First-principles data

## a-SiO2 surface covered with fluorine at 4.1 atoms/nm², (dimethylamino)trimethylsilane adsorbed, 1.45 nm² of surface per supercell
transition-state theory on ωB97M-V//r2SCAN+rVV10 results
remark: not checked against measurements; one patch of a glass that a learned potential made; the slab has a lower form
Arrhenius activation energy of molecular desorption (250 °C): 0.61 eV
log10 of the rate constant of molecular desorption in s⁻¹ (150 °C): 10.7
log10 of the rate constant of molecular desorption in s⁻¹ (250 °C): 12.1
log10 of the rate constant of molecular desorption in s⁻¹ (350 °C): 13.0

## CdTe, H in an interstitial position (H_i), charge +1, C3v symmetry, local vibrational mode: the 2nd highest of 2, a bend or wag of H across its bond to Te, 2-fold degenerate
DFT-r2SCAN results
share of the mode's kinetic energy (on the defect's H): 0.96

## MoO2I on the (110) surface of molybdenum precovered with 8.9 carbon atoms per nm², slab area 1.12 × 10⁻¹⁴ cm² per cell
rev-vdW-DF2 results
remark: this method missed its lab check on clean surfaces; the surface itself rearranges; the layer rearranges into a higher form than its reference, and a lower one may exist; the layer has a lower arrangement that the search missed; may include a further rebuilding of the surface
adsorption energy (negative if bound): -6.34 eV

## bare Si(100), with buckled dimers (p(2×2)), C atom (bonded to 3 H and F) of intact adsorbed CH3F, coverage 0.85 per nm²
r2SCAN ΔSCF on r2SCAN+rVV10 geometries results
remark: not checked against measurements; less sure, as electrons probably drifted into a level that the hole pulls down
core-level C 1s binding-energy shift (relative to C bonded to 3 H and F in gaseous CH3F): -1.22 eV
final-state (screening) part of the C 1s shift (relative to C bonded to 3 H and F in gaseous CH3F): -2.87 eV